| crystal | space group | system | method | remark | result |
|---|---|---|---|---|---|
| amorphous GeS$_{2}$ network | - | one Cl2 molecule, site of lowest insertion energy in one supercell, nearest atom of the unperturbed glass 3.68 Å from its center, tightest contact Cl–S 2.65 Å | r2SCAN+rVV10 | not checked against measurements; a learned potential made the glass; for the intact gas, which may also react with the glass | E$_{sol}$ (vs. free gas, < 0 if bound) -0.76 eV; vibrational zero-point contribution to the solution energy E$_{sol}$ 0.01 eV |
| TiB$_{2}$ (titanium diboride) | P6/mmm | Mg interstitial | optB86b-vdW on r2SCAN geometries | not checked against measurements; may not be converged with the cell's size; it pushes an atom of B off its site | solution energy of Mg relative to bulk Mg 11.54 eV |
| Rh atom inserted into amorphous SrTiO$_{3}$ | - | charge state +3, E$_{F}$ at midgap, averaged over the lowest-energy site of each cell | HSE06 on r2SCAN geometries | not checked against measurements; a learned potential made the glass | solution energy relative to an isolated Rh atom -2.89 eV |
| RhAl (rhodium aluminide) | Pm$\bar{3}$m | sulfur trapped by the aluminum vacancy, S adjacent to 8 Rh and 5 Al, including the cost of creating the Al vacancy, relative to gas-phase S$_{2}$ and pure aluminum | r2SCAN+rVV10 on rescaled r2SCAN geometries | not checked against measurements | solution energy E$_{sol}$ excluding zero-point energy 3.54 eV; ΔE$_{sol}$ (with r2SCAN ZPE correction) 3.56 eV |
| TiSi (titanium monosilicide) | Pnma | phosphorus trapped by the silicon vacancy, relative to the vacancy-free host, P adjacent to 2 Si and 7 Ti, PH$_{3}$ as P source and H$_{2}$ as by-product, pure Si as reservoir for the removed Si | DFT (r2SCAN) | not checked against measurements | solution energy E$_{sol}$ excluding zero-point energy -0.48 eV; zero-point-corrected energy of solution ΔE$_{sol}$ -0.66 eV |
| an extra Sn atom in hydrogenated amorphous carbon (a-C:H) with 36% H | - | charge +1, Fermi level at mid-gap, mean over cells' lowest sites | DFT (r2SCAN) | not checked against measurements; the glass is a bond-switching model; charge or spin leaves the guest in some cells | solution energy referenced to bulk Sn 2.77 eV; solution energy relative to an isolated Sn atom -0.36 eV |
| Re atom inserted into amorphous TiB$_{2}$ | - | relaxed from the largest voids, site-averaged | RPBE on r2SCAN geometries | not checked against measurements; a learned potential made the glass; the glass settled further at some sites | solution energy referenced to bulk Re -0.33 eV |
| amorphous WO$_{3}$ network | - | one N2 molecule, site of lowest insertion energy in one supercell, nearest atom of the unperturbed glass 3.02 Å from its center, tightest contact N–W 2.62 Å | r2SCAN+rVV10 | not checked against measurements; a learned potential made the glass; its cells are open ones, with large voids | E$_{sol}$ (vs. free gas, < 0 if bound) -0.40 eV; vibrational zero-point contribution to the solution energy E$_{sol}$ 0.04 eV |